Simulation summary

amorphous In-Ga oxide (In:Ga = 3:1), 15 non-hydroxyl O atoms (those within 4 Å of the defect) at interstitial H (charge +1; as a hydroxyl; nearest metals In at 2.6 Å, In at 2.6 Å, In at 2.6 Å, In at 2.8 Å and In at 3.2 Å)
functional: r²SCAN
remark: not checked against measurements; a learned potential made the glass; includes a lasting rearrangement of the glass; without the cell's charged background, about 0.2 eV higher per unit of positive charge
mean O 1s binding energy shift in the initial-state approximation, relative to the same atoms without the defect: 0.06 eV

In-Ga-Zn oxide (amorphous, 2:1:3 metal atomic ratio), 10 non-hydroxyl O atoms (those within 4 Å of the defect) at interstitial H (charge -1; as a hydroxyl; nearest metals In at 2.3 Å, In at 2.5 Å, Zn at 2.5 Å, Zn at 2.6 Å and Zn at 2.7 Å)
functional: r²SCAN
remark: not checked against measurements; a learned potential made the glass; metals trap two of the electrons, and in HSE06 such forms are almost never as stable as charge +1; without the cell's charged background, about 0.2 eV higher per unit of positive charge
mean O 1s binding energy shift in the initial-state approximation, relative to the same atoms without the defect: -0.22 eV

amorphous In-Ga-O with In:Ga = 2:1, 14 non-hydroxyl O atoms (those within 4 Å of the defect) at interstitial H (charge +1; as a hydroxyl; nearest metals In at 2.3 Å, Ga at 2.4 Å, Ga at 2.7 Å, In at 3.0 Å and In at 3.2 Å)
functional: r²SCAN
remark: not checked against measurements; a learned potential made the glass; without the cell's charged background, about 0.2 eV higher per unit of positive charge
mean O 1s binding energy shift in the initial-state approximation, relative to the same atoms without the defect: 0.15 eV

amorphous Ga-Zn oxide (Ga:Zn = 2:1), 14 O atoms (those within 4 Å of the defect) at interstitial H (charge -1; as H on metal; nearest metals Ga at 1.6 Å, Zn at 1.8 Å, Ga at 3.0 Å, Ga at 3.1 Å and Ga at 3.2 Å)
functional: r²SCAN
remark: not checked against measurements; a learned potential made the glass; usually not the lowest form at this charge; includes a lasting rearrangement of the glass; without the cell's charged background, about 0.2 eV higher per unit of positive charge
mean O 1s binding energy shift in the initial-state approximation, relative to the same atoms without the defect: -0.10 eV